DFT results

HSE predicts that the (101̄2) facet of cinnabar (mercury(II) sulfide) (#154) (S termination above Hg, from the bulk band edges) has an electron affinity of 4.24 eV.
r2SCAN with HSE06 band edges gives antisite In on the Sr sublattice in In1 O6 Sr2 Ta1 (#14) (optimal growth conditions for forming the defect) a formation energy with Fermi level at valence band top (charge +1) of -1.91 eV, a formation energy with Fermi level at valence band top (charge 0) of 1.76 eV and a formation energy with Fermi level at valence band top (charge -1) of 4.99 eV.
HSE gives the complex formed by Mg incorporated on the Si sublattice and the Si vacancy in 4H-carborundum (#186) (remark: Mg_Si–v_Si can rearrange into a lower defect; v_Si can rearrange into a lower defect) a binding energy (positive if they attract) (Fermi level at the valence band's top) of 1.21 eV.
r²SCAN predicts that Laᵢ diffusion in rhombohedral lithium metatantalate (triply positive) has a migration barrier (within the (0 0 1) plane) of 4.92 eV and a upper bound on the migration barrier (in all three dimensions) of 4.97 eV.